- Y3Lu2AlO9 (space group P31m, #157): r2SCAN (remark: doubtful: the cell and its end members may not have kept one structure) alloy formation enthalpy from the P3m1 parent compounds YLuO3 and YAlO3 -74.93 meV per atom